First-principles data

With G0W0@ωB97X-D3(BJ)//ωB97X-D3(BJ), we obtain for gaseous LaPhCl2 (name: dichloro(phenyl)lanthanum) (remark: not checked against measurements) a vertical ionization energy from occupied level 19 (counted from the HOMO, degenerate levels as one) of 23.6 eV, a vertical ionization energy from occupied level 20 (counted from the HOMO, degenerate levels as one) of 23.7 eV, a vertical ionization energy from occupied level 21 (counted from the HOMO, degenerate levels as one) of 26.4 eV, a vertical ionization energy from occupied level 22 (counted from the HOMO, degenerate levels as one) of 26.8 eV and a vertical ionization energy from occupied level 23 (counted from the HOMO, degenerate levels as one) of 26.9 eV.

With r2SCAN+rVV10//rev-vdW-DF2, we obtain for the AlH(CH3)2* → Al(CH3)2* + H* step on Al-terminated RuAl(100) at a CO precoverage of 11.2 nm⁻² (1.07 nm² surface supercell) (remark: the same calculation in rev-vdW-DF2 missed its lab check on clean surfaces' barriers; the surface itself rearranges; the layer rearranges into a higher form than its reference, and a lower one may exist) an ETS relative to the gas-phase reactant of 0.67 eV.

Calculations on the etch step (*Ge)2Ge(OH)2 + H2O(g) + H2O(g) → (*Ge)Ge(OH)3 + *GeH + H2O(g) (H2O breaking the Ge-Ge back bond, with a second H2O as the proton's relay; once the site has reacted with 1 H2O) on H-terminated Ge(100)-(2×1) (one H per dimer atom) (1.28 nm² supercell) with HSE06-D3(BJ)//r2SCAN+rVV10 (remark: r2SCAN+rVV10 missed its lab check on barriers) yield an activation barrier relative to the adsorbed reactants of 2.45 eV, a barrier height relative to the separated reactants of 1.43 eV and a reverse activation energy relative to the adsorbed products of 1.41 eV.

Calculations on the etch step *La + *OH + HBr(g) → *La-Br + H2O(g) (HBr turning OH into H2O; once the site has reacted with 1 HBr) on bare hexagonal La2O3(0001) (1.20 nm² supercell) with r2SCAN+rVV10 yield a ZPE(separated products) − ZPE(separated reactants) of 0.08 eV.

With r2SCAN+rVV10, we obtain for a single H2O molecule on free-standing monolayer hexagonal BN with a four-atom nanopore centred on a missing N, rimmed by 6 atoms each with one H (TS geometry for crossing the membrane) a maximum displacement magnitude u_max among sheet atoms of 1.77 Å, a membrane deformation energy of 0.38 eV and a magnetic moment from the integrated net spin density of 0.00 Bohr magnetons.

With HSE06 on r2SCAN geometries, we obtain for an H atom (of a hydroxyl; nearest O at 0.993 and 1.79 Å; its O has In at 2.12 Å (which has 5 O), In at 2.21 Å (6 O)) at interstitial H (charge +1; as a hydroxyl; nearest metals In at 2.6 Å, In at 2.7 Å, In at 2.8 Å, In at 2.9 Å and In at 3.1 Å) in amorphous In-Zn-O with In:Zn = 5:1 (remark: such values missed their lab check, which had only other elements; a learned potential made the glass) a NQCC C_Q for ²H of 0.214 MHz and an asymmetry ηQ of the quadrupole coupling tensor of 0.07.

With r²SCAN, we obtain for SZn in F-43m (tensile loading in the [100] direction, uniaxial stress state) a transverse strain ε_[010] under an applied tensile strain of 30% of -7.2 %.

Calculations on one impact of a neutral 25 eV Ar atom on (-111)-oriented hydroxylated monoclinic HfO2 with 2.3 terminal and 2.3 bridging OH per nm², after 4.6 per nm² of its OH were swapped for Cl (θ = 0°, impact point 0.1 Å from the uppermost Hf atom, impact parameter 1.97 Å to an Cl at +1.2 Å and 0.10 Å to an Hf at −0.3 Å relative to the top, Ts = 0 K, depth positive below the highest host atom, negative above) with r2SCAN molecular dynamics (remark: one trajectory, not a mean) yield a shortest projectile–atom distance in the 36.3 fs snapshot of 1.68 Å, a shortest projectile–atom distance in the 47.8 fs snapshot of 2.53 Å, a shortest projectile–atom distance in the 57 fs snapshot of 2.92 Å, a shortest projectile–atom distance in the 66 fs snapshot of 3.37 Å and a shortest projectile–atom distance in the 75.1 fs snapshot of 3.89 Å.

Calculations on the point defect Pd_Ga in beta-Ga2O3 in C2/m (6-coordinate Ga site, mean Ga–O bond length 2.00 Å, spin-only moments 1 μB (charge 0) and 2 μB (charge -1)) with DD-r2SCAN (remark: such values missed their lab check) yield a photon energy of vertical emission on electron capture at charge 0, if radiative of 0.64 eV and a vertical defect-to-conduction-band transition energy, initial charge -1 of 3.33 eV.

Calculations on I_S-doped wurtzite CdS (P63mc, 2.78% of S sites, 5.5×10²⁰ cm⁻³) (ordered neutral dopants, r2SCAN+rVV10 lattice parameters of the pristine host, spin-orbit coupling neglected) with r²SCAN (remark: not checked against measurements) yield a free-electron count per dopant of 1.

Calculations on In at the (20-21)[1-210] symmetric tilt grain boundary in hcp Ru (one solute atom per 0.72 nm²) with GGA-PBEsol (remark: only its sign in r2SCAN was checked against measurements) yield a solute-induced change in the work of separation per solute atom in the Rice-Wang model, lowest-energy site on either fracture surface (negative = embrittling) of -1.62 eV.

With r2SCAN with half a core hole, we obtain for an O atom (neighbours Ga at 1.84 Å (which has 4 O), Ga at 1.85 Å (5 O), In at 2.24 Å (5 O)) in amorphous In-Ga oxide (In:Ga = 1:5) (defect-free, quenched sample 3, 1 eV broadening, energy scale calibrated to ZnO's measured peak) (remark: such values missed their lab check; a learned potential made the glass) an O K-edge XANES onset energy at σ = 0.25 Mb of 531.98 eV, a center of mass of the O K-edge XAS spectrum between 528 and 548 eV of 538.97 eV, a location of the 1st of 4 maxima in the O K-edge absorption cross-section of 536.3 eV, an energy of the 2nd of 4 peaks in the O K-edge XANES of 538.1 eV, an energy of the 3rd of 4 absorption maxima at the oxygen K edge of 540.0 eV and a photon energy of the 4th of 4 absorption maxima at the oxygen K edge of 545.4 eV.